{"compound": "AgAuP3", "space_group": "C2/m", "system": "(010) surface, ending in half a plane of Ag over 2 P", "method": "r2SCAN", "scalar surface stress ½ Tr f (positive if tensile) [N/m]": -0.1}
{"compound": "trigonal BaPt₂O₆(0001) slab", "space_group": "P3̄1m", "system": "terminated by a half layer of Ba over 3 O", "method": "r2SCAN", "scalar surface stress ½ Tr f (positive if tensile) [N/m]": -0.4}
{"compound": "β-cobalt tetraborate(001) slab", "system": "terminated by a half layer of O over a half layer of B, a half layer of O and CoB₂O₃, from the bulk band edges", "method": "r2SCAN+U", "electron affinity (EA) [eV]": 3.0}
{"compound": "Cr0.5Ni0.5Si", "space_group": "P213", "system": "random alloy", "method": "r2SCAN", "mean abs. μ_spin in Ni spheres [μ_B]": 0.06, "mean abs. μ_spin in Cr spheres [μ_B]": 0.95}